Simulation summary

| crystal | symmetry | system | method | remark | result |
|---|---|---|---|---|---|
| amorphous multicomponent oxide with In, Ga and Zn cations in a mole ratio of 3:1:2 | - | O atom (bonded to 1 Ga and 2 Zn; 2.83 Å from the defect) at interstitial H (charge +1; as a hydroxyl; nearest metals Zn at 2.4 Å, In at 2.5 Å, Zn at 2.7 Å, In at 2.8 Å and Ga at 2.8 Å) | HSE06 on r2SCAN geometries | such values missed their lab check; a learned potential made the glass | ¹⁷O QCC (C_Q) 4.77 MHz |
| monoclinic HfO2 | - | Ti_Hf-N_i complex, total spin moment of 0 μB in the -1 charge state and 1 μB in the -2 charge state, with a metastable structure in the -2 charge state | DD-r2SCAN + one-dimensional multiphonon theory with HSE06 coupling | one charge is never the lowest (negative U); one vibration describes it poorly; such values missed their lab check badly, and real capture can be far faster | direct non-radiative multiphonon capture cross-section for electrons at 300 K, defect initially in charge state -1 2e-20 cm² |
| Hf1 O4 Zr1 | Pc | N_O-N_O complex, polar orthorhombic phase, Hf and Zr in alternate (001) planes, charge -1, spin 1/2, on the O site with 2 Hf and 1 Zr at a mean 2.11 Å and the O site with 2 Hf and 2 Zr at a mean 2.19 Å, about C1 symmetry, nucleus: O with 2 Hf at 2.04 to 2.16 Å and 1 Zr at 2.15 Å, 2.68 Å from the atom with the most spin | PBEsol on HSE06 geometries | this charge is never the stable one | isotropic hyperfine interaction with the oxygen-17 nucleus -11.2 MHz; ¹⁷O anisotropic hfi parameter (A∥ − a)/2 -8.65 MHz; ¹⁷O C_Q 1.45 MHz; ∫(ρ↑ − ρ↓) dV over the atom's Voronoi cell 0.054 electrons |
| amorphous HfF4 | - | reaction Hf* + 4 F* + 2 H(Me2amd)(g) → Hf vacancy + HfF2(Me2amd)2(g) + 2 HF(g) (Me2amd = N,N'-dimethylacetamidinate) at a top Hf atom (originally bonded to 6 F), 1.39 nm² cell | r2SCAN+rVV10 | this method missed its lab check on which materials etch; one site of one small amorphous model | overall reaction energy, normalized per atom removed 3.64 eV |